According to PBEsol, a substitutional Al impurity at the Ta site (Al_Ta) in M-type GdTaO4 [C2/c] (substituted fraction x = 1/4) has a net spin moment of the cell of 26 μB and a largest spin moment on one atom of 6.856 μB.
According to PBEsol, a neutral Mg vacancy (V_Mg) (site 1 of 2) in ordered Mg0.5Zn0.5O [Pmc21] (calculated in a cell of 32 atoms) (remark: doubtful: the moment doesn't fit the electron count, so bands are partly filled on this k-mesh) has a net spin moment of the cell of 1.87 μB and a largest spin moment on one atom of 0.396 μB.
According to PBEsol+SOC, a substitutional Cr impurity at the Al site (Cr_Al) (6-fold site) in andalusite (Al2SiO5) (substituted fraction x = 1/8) has a net spin moment of the cell of 3 μB, a largest spin moment on one atom of 2.755 μB and a largest orbital moment on one atom, in size of 0.038 μB.
At the LDA level, a neutral Mg vacancy (V_Mg) in NiAs-type MgSe (calculated in a cell of 36 atoms) (remark: doubtful: the moment doesn't fit the electron count, so bands are partly filled on this k-mesh) shows a net spin moment of the cell of 0.793 μB and a largest spin moment on one atom of 0.062 μB.
At the LDA level, a neutral Tl vacancy (V_Tl) (4-fold site) in Tl2CuAsO4 [P21] (calculated in a cell of 32 atoms) (remark: doubtful) shows a net spin moment of the cell of 0.000 μB and a largest spin moment on one atom of 0.000 μB.
At the PBEsol level, a substitutional Co impurity at the Mn site (Co_Mn) (site 2 of 2) in CaMn2SnO6 [R3] (substituted fraction x = 1/8) (remark: doubtful: the moment doesn't fit the electron count, so bands are partly filled on this k-mesh) shows a net spin moment of the cell of 29.41 μB and a largest spin moment on one atom of 3.682 μB.
According to r²SCAN+D3(BJ), the neutral H interstitial (H_i) in ThNAt [P4/nmm] (calculated in a cell of 24 atoms) has a net spin moment of the cell of 1 μB.
According to r2SCAN, a substitutional Sn impurity at the P site (Sn_P) in K2BaMgP2O8 [P-3m1] (substituted fraction x = 1/6) has a net spin moment of the cell of 1 μB and a largest spin moment on one atom of 0.549 μB.
At the r²SCAN+rVV10 level, a substitutional Nb impurity at the Ca site (Nb_Ca) in CaGa4O7 [C2/c] (substituted fraction x = 1/4) (remark: doubtful: the moment doesn't fit the electron count, so bands are partly filled on this k-mesh) shows a net spin moment of the cell of 2.037 μB and a largest spin moment on one atom of 1.194 μB.
According to BLYP, a substitutional N impurity at the O site (N_O) (site 4 of 6) in CdZn2O3 [Pm] (x_N = 4.17%) has a net spin moment of the cell of 1 μB and a largest spin moment on one atom of 0.571 μB.
At the LAK level, a neutral Nb vacancy (V_Nb) in Sr2LaNbN4 [Pmn21] (calculated in a cell of 32 atoms) shows a net spin moment of the cell of 5 μB.
According to SOGGA, Bi substituting for S (site 4 of 5) in MgZn7S5Te3 [Cm] (1 in 10) (remark: doubtful: the moment doesn't fit the electron count, so bands are partly filled on this k-mesh) has a net spin moment of the cell of 0.779 μB and a largest spin moment on one atom of 0.187 μB.
At the HSE06 level, a substitutional Co impurity at the Ru site (Co_Ru) in RuRhNi2Al4 [P4/mmm] (substituted fraction x = 1/4) (remark: doubtful) shows a net spin moment of the cell of 5.715 μB.
At the r²SCAN+rVV10 level, a neutral O interstitial in RaMn2O3 [C2/m] (36-atom cell) shows a net spin moment of the cell of 0.000 μB and a largest spin moment on one atom of 4.194 μB.
According to HLE16, a neutral Al vacancy (V_Al) (site 4 of 4) in ordered Sc0.5Al0.5N [Pm] (calculated in a cell of 32 atoms) has a net spin moment of the cell of 3.001 μB and a largest spin moment on one atom of 0.639 μB.
According to PBEsol, a neutral native Cl interstitial (Cl_i) in Ag2PbMnCl6 [R-3] (calculated in a cell of 30 atoms) has a net spin moment of the cell of 14 μB and a largest spin moment on one atom of 4.389 μB.
At the LDA level, a neutral In vacancy (site 3 of 3) in In3Ga5Sb8 [P3m1] (48-atom cell) (remark: doubtful: the moment doesn't fit the electron count, so bands are partly filled on this k-mesh) shows a net spin moment of the cell of 0.534 μB and a largest spin moment on one atom of 0.186 μB.
According to r2SCAN, a neutral C vacancy (V_C) in CrHfCN [Cm] (calculated in a cell of 32 atoms) (remark: doubtful) has a net spin moment of the cell of 0.250 μB and a largest spin moment on one atom of 2.678 μB.
According to r²SCAN+rVV10, a substitutional S impurity at the I site (S_I) in a sheet of SrHI (substituted fraction x = 1/8) has a net spin moment of the cell of 1 μB and a largest spin moment on one atom of 0.666 μB.
At the r²SCAN+D3(BJ)-ATM level, a substitutional In impurity at the Sn site (In_Sn) (site 2 of 2) in SnTaO3 [C2] (substituted fraction x = 1/6) (remark: doubtful: the moment doesn't fit the electron count, so bands are partly filled on this k-mesh) shows a net spin moment of the cell of 0.772 μB and a largest spin moment on one atom of 0.039 μB.
According to LAK, a neutral Si vacancy (V_Si) (site 1 of 2) in SnGeSi2O8 [P2] (calculated in a cell of 24 atoms) has a net spin moment of the cell of 4 μB and a largest spin moment on one atom of 0.673 μB.
According to PBEsol, a substitutional As impurity at the Ge site (As_Ge) (site 1 of 2) in Mn3Fe3Ge2 [P-6m2] (substituted fraction x = 1/6) (remark: doubtful) has a net spin moment of the cell of 29.7 μB.
According to PBEsol, In substituting for Pb in Sr4HgPb2 [R-3m] (1 in 8) (remark: doubtful) has a net spin moment of the cell of 0.257 μB and a largest spin moment on one atom of 0.046 μB.
At the r2SCAN level, Cr substituting for V in tetragonal scheelite BiVO4 [I41/a] (1 in 4) shows a net spin moment of the cell of 1 μB and a largest spin moment on one atom of 0.816 μB.